First-principles data

bare RuAl(110), surface Ru atom (bonded to 6 Al and 4 Ru, and to Cl of the adsorbate; level with the adsorbate-free surface's top heavy atom; one of 4 alike) beside reacted SiMeCl3 (split into CH3Si (on Al and Ru) and 3 × Cl (on Al and Ru)), coverage 1.00 per nm² | RPBE ΔSCF on r2SCAN+rVV10 geometries (remark: its lab check passed, but had no case like this; other products may be lower) | Ru 3d5/2 chemical shift referenced to the substrate's own Ru 3d5/2 line: -0.09 eV
pristine Pt(111), Ru atom (in C10H9Ru; bonded to 10 C, and to Pt of the surface) of the adsorbed product of the step RuCp2 → C10H9Ru* + H* (RuCp2 dissociates at a C-H bond of a ring), coverage 0.94 per nm² | r2SCAN ΔSCF on r2SCAN+rVV10 geometries (remark: not checked against measurements; the program warned about the relaxation's electronic state; the product may have lower forms; less sure for a transition metal in a compound) | core-level Ru 3d5/2 binding-energy shift (relative to Ru bonded to 10 C in gaseous RuCp2, after adding the adsorbate-free surface's work function): 0.42 eV | initial-state part of the Ru 3d5/2 shift (relative to Ru bonded to 10 C in gaseous RuCp2, after adding the adsorbate-free surface's work function): 3.10 eV | final-state (screening) part of the Ru 3d5/2 shift (relative to Ru bonded to 10 C in gaseous RuCp2, after adding the adsorbate-free surface's work function): -2.68 eV
hydroxylated α-Al2O3(0001) (15.3 bridging OH/nm²), Ru atom (in C8H10O2Ru; bonded to 6 C, and to O of the surface) of the adsorbed product of the step Ru(dmbd)(CO)3 → Ru(dmbd)(CO)2* + CO (dmbd = 2,3-dimethylbutadiene), coverage 0.73 per nm² | HSE06 ΔSCF on r2SCAN+rVV10 geometries (remark: not checked against measurements; the product may have lower forms; less sure for a transition metal in a compound) | core-level Ru 3d5/2 binding-energy shift (relative to Ru bonded to 7 C in gaseous Ru(dmbd)(CO)3): -1.54 eV
bare W(110), Ru atom (bonded to 7 C, and to W of the surface) of intact adsorbed tricarbonyl(2,3-dimethylbutadiene)ruthenium, coverage 0.88 per nm² | r2SCAN ΔSCF on r2SCAN+rVV10 geometries (remark: not checked against measurements; at best metastable, as a reacted form is lower; less sure for a transition metal in a compound) | core-level Ru 3d5/2 binding-energy shift (relative to Ru bonded to 7 C in gaseous Ru(dmbd)(CO)3, after adding the adsorbate-free surface's work function): -1.71 eV | initial-state part of the Ru 3d5/2 shift (relative to Ru bonded to 7 C in gaseous Ru(dmbd)(CO)3, after adding the adsorbate-free surface's work function): 0.79 eV | final-state (screening) part of the Ru 3d5/2 shift (relative to Ru bonded to 7 C in gaseous Ru(dmbd)(CO)3, after adding the adsorbate-free surface's work function): -2.50 eV
(111) surface of iridium with 25% of its fcc hollows occupied by oxygen in a 2×2 superstructure, Ru atom (in C5H5Ru; bonded to 5 C, and to O and 3 Ir of the surface) of the adsorbed product of the step RuCp2 → Ru(C5H5)* + C5H5*, coverage 0.98 per nm² | r2SCAN ΔSCF on r2SCAN+rVV10 geometries (remark: not checked against measurements; the product may have lower forms; less sure for a transition metal in a compound) | core-level Ru 3d5/2 binding-energy shift (relative to Ru bonded to 10 C in gaseous RuCp2, after adding the adsorbate-free surface's work function): -0.10 eV | initial-state part of the Ru 3d5/2 shift (relative to Ru bonded to 10 C in gaseous RuCp2, after adding the adsorbate-free surface's work function): 2.80 eV | final-state (screening) part of the Ru 3d5/2 shift (relative to Ru bonded to 10 C in gaseous RuCp2, after adding the adsorbate-free surface's work function): -2.90 eV
gaseous bis(ethylcyclopentadienyl)ruthenium (Ru(EtCp)2), Ru atom (bonded to 10 C), isolated molecule | PBEsol ΔSCF on r2SCAN+rVV10 geometries (remark: its lab check passed, but lacked some of these elements; less sure for a transition metal in a compound) | core-level Ru 3d5/2 binding-energy shift (relative to Ru bonded to 10 C in gaseous RuCp2): -0.29 eV
(0001)-oriented 4H-SiC with all top-layer Si atoms capped 1:1 by H, Ru atom (in H3O4Ru; bonded to 4 O, and to 2 Si and C of the surface) of reacted RuO4 (split into ORu (on C and Si) and 3 × OH (with H from the slab, on Si)), coverage 1.02 per nm² | r2SCAN ΔSCF on r2SCAN+rVV10 geometries (remark: not checked against measurements; other products may be lower; less sure for a transition metal in a compound) | Ru 3d5/2 binding energy shift relative to Ru bonded to 4 O in gas-phase RuO4: -9.75 eV | Ru 3d5/2 initial-state shift vs. Ru bound to 4 O in RuO4(g): -7.21 eV | core-hole screening part of the Ru 3d5/2 CLS relative to Ru coordinated to 4 O in an isolated RuO4 molecule: -2.54 eV